Simulation summary

Calculations on CaCs$_2$F$_2$H$_2$ (I4/mmm, tetragonal) with r2SCAN+SOC yield a valence spin splitting of 0.00 meV, a valence spin splitting coefficient α of 0.00 eV Å, a conduction spin splitting of 0.00 meV and a conduction spin splitting coefficient α of 0.00 eV Å. Calculations on H$_4$MgNiYb (P2$_1$3, cubic) with r2SCAN+SOC yield a valence spin splitting of 6 meV and a conduction spin splitting of 10 meV.